Simulation summary

[r2SCAN] a-In–Ga–Zn–O with cation ratio In:Ga:Zn = 1:2:1, O atom (bonded to 3 Ga; 2.88 Å from the defect) at an O vacancy holding one H (charge -1; as H on metal; the missing O was bonded to 1 In and 2 Ga; nearest metals Ga at 1.7 Å, Ga at 2.1 Å, Ga at 2.5 Å, In at 3.2 Å and In at 3.4 Å) (remark: such values missed their lab check; a learned potential made the glass; metals trap two of the electrons, and in HSE06 such forms are almost never as stable as charge +1; includes a lasting rearrangement of the glass): C_Q(¹⁷O) = 5.50 MHz, EFG tensor asymmetry = 0.65
[HSE06 on r2SCAN geometries] amorphous In-Ga-Zn oxide (In:Ga:Zn = 2:1:2), O atom (bonded to 2 In and 1 Zn; 3.31 Å from the defect) at interstitial H (charge +1; as a hydroxyl; nearest metals In at 2.5 Å, In at 2.5 Å, In at 2.7 Å, Zn at 3.0 Å and In at 3.3 Å) (remark: such values missed their lab check; a learned potential made the glass; the sign means little, as η is near 1): C_Q(¹⁷O) = -5.17 MHz
[LAK on r2SCAN geometries] amorphous oxide of Ga and Zn in the atomic ratio 1:1, O atom (bonded to 1 Ga and 2 Zn; 3.52 Å from the defect) at an O vacancy (charge +2; the missing O was bonded to 1 Ga and 3 Zn; nearest metals Ga at 2.1 Å, Zn at 2.2 Å, Zn at 2.3 Å, Zn at 2.4 Å and Zn at 3.7 Å) (remark: such values missed their lab check; a learned potential made the glass): C_Q(¹⁷O) = 5.22 MHz
[LAK on r2SCAN geometries] a-In–Ga–Zn–O with cation ratio In:Ga:Zn = 2:3:1, O atom (bonded to 1 In, 1 Ga and 2 Zn; 3.47 Å from the defect) at an O vacancy (charge +2; the missing O was bonded to 1 In, 2 Ga and 1 Zn; nearest metals Zn at 2.2 Å, Ga at 2.3 Å, Ga at 2.3 Å, In at 2.5 Å and Ga at 3.3 Å) (remark: such values missed their lab check; a learned potential made the glass; includes a lasting rearrangement of the glass): C_Q(¹⁷O) = -1.70 MHz
[r2SCAN] Ga₂O₃ in the amorphous state, O atom (bonded to 3 Ga; 2.76 Å from the defect) at interstitial H (charge -1; as H on metal; nearest metals Ga at 1.6 Å, Ga at 1.9 Å, Ga at 2.9 Å, Ga at 3.0 Å and Ga at 3.4 Å) (remark: such values missed their lab check; a learned potential made the glass; usually not the lowest form at this charge; includes a lasting rearrangement of the glass): C_Q(¹⁷O) = 3.79 MHz, EFG tensor asymmetry = 0.69
[LAK on r2SCAN geometries] amorphous oxide of In and Zn in the atomic ratio 5:1, O atom (bonded to 3 In and 1 Zn; 3.41 Å from the defect) at an O vacancy (charge 0; the missing O was bonded to 3 In; nearest metals In at 1.5 Å, In at 1.9 Å, In at 2.7 Å, In at 2.8 Å and Zn at 2.9 Å) (remark: such values missed their lab check; a learned potential made the glass): C_Q(¹⁷O) = 2.00 MHz
[LAK on r2SCAN geometries] amorphous oxide of In and Zn in the atomic ratio 1:2, O atom (bonded to 1 In and 3 Zn; 2.62 Å from the defect) at an O vacancy (charge 0; the missing O was bonded to 1 In and 3 Zn; nearest metals Zn at 1.5 Å, Zn at 1.7 Å, Zn at 1.8 Å, In at 2.8 Å and In at 2.9 Å) (remark: such values missed their lab check; a learned potential made the glass): C_Q(¹⁷O) = 2.97 MHz
[LAK on r2SCAN geometries] amorphous In-Zn oxide (In:Zn = 2:1), O atom (bonded to 4 In at 2.07 to 2.25 Å), defect-free, quenched sample 6 (remark: such values missed their lab check; a learned potential made the glass): C_Q(¹⁷O) = 1.88 MHz
[r2SCAN with semicore states] amorphous In-Ga-Zn oxide (In:Ga:Zn = 2:1:3), O atom (bonded to 1 In and 3 Zn at 2.03 to 2.21 Å), defect-free, quenched sample 5 (remark: such values missed their lab check; a learned potential made the glass): C_Q(¹⁷O) = -2.95 MHz
[r2SCAN with semicore states] amorphous oxide of In and Ga in the atomic ratio 1:5, O atom (bonded to 1 In and 2 Ga at 1.83 to 2.11 Å), defect-free, quenched sample 5 (remark: such values missed their lab check; a learned potential made the glass): C_Q(¹⁷O) = 4.94 MHz
[HSE06 on r2SCAN geometries] a-In–Ga–Zn–O with cation ratio In:Ga:Zn = 5:1:3, O atom (bonded to 2 In and 2 Zn; 3.92 Å from the defect) at interstitial H (charge -1; as H on metal; nearest metals Zn at 1.7 Å, In at 1.9 Å, Zn at 2.6 Å, In at 3.2 Å and In at 3.3 Å) (remark: such values missed their lab check; a learned potential made the glass; usually not the lowest form at this charge; includes a lasting rearrangement of the glass): C_Q(¹⁷O) = -2.20 MHz
[HSE06 on r2SCAN geometries] amorphous Ga-Zn oxide (Ga:Zn = 2:1), O atom (bonded to 2 Ga and 1 Zn; 2.53 Å from the defect) at interstitial H (charge +1; as a hydroxyl; nearest metals Ga at 2.3 Å, Ga at 2.4 Å, Ga at 2.6 Å, Zn at 2.6 Å and Zn at 3.0 Å) (remark: such values missed their lab check; a learned potential made the glass): C_Q(¹⁷O) = 4.42 MHz
[LAK on r2SCAN geometries] amorphous Ga-Zn oxide (Ga:Zn = 5:1), O atom (bonded to 2 Ga and 1 Zn; 2.59 Å from the defect) at interstitial H (charge -1; as H on metal; nearest metals Zn at 1.7 Å, Ga at 1.7 Å, Ga at 2.6 Å, Ga at 2.6 Å and Ga at 3.3 Å) (remark: such values missed their lab check; a learned potential made the glass; usually not the lowest form at this charge): C_Q(¹⁷O) = 5.16 MHz
[LAK on r2SCAN geometries] amorphous oxide of In and Ga in the atomic ratio 1:1, O atom (bonded to 2 In and 1 Ga; 3.30 Å from the defect) at interstitial H (charge +1; as a hydroxyl; nearest metals Ga at 2.5 Å, In at 2.7 Å, In at 2.7 Å, Ga at 2.8 Å and In at 3.1 Å) (remark: such values missed their lab check; a learned potential made the glass): C_Q(¹⁷O) = 5.01 MHz
[r2SCAN] a-In–Ga–Zn–O with cation ratio In:Ga:Zn = 3:2:1, O atom (bonded to 1 In and 2 Ga; 2.65 Å from the defect) at an O vacancy holding one H (charge -1; as H on metal; the missing O was bonded to 2 In and 2 Ga; nearest metals Ga at 1.7 Å, Ga at 1.9 Å, In at 2.9 Å, In at 3.4 Å and In at 3.4 Å) (remark: such values missed their lab check; a learned potential made the glass; it may ionize in a larger cell; metals trap two of the electrons, and in HSE06 such forms are almost never as stable as charge +1; includes a lasting rearrangement of the glass): C_Q(¹⁷O) = 4.73 MHz, EFG tensor asymmetry = 0.74
[r2SCAN with semicore states] a-In–Ga–Zn–O with cation ratio In:Ga:Zn = 1:4:1, O atom (bonded to 2 Ga and 1 Zn at 1.82 to 1.96 Å), defect-free, quenched sample 7 (remark: such values missed their lab check; a learned potential made the glass): C_Q(¹⁷O) = -4.83 MHz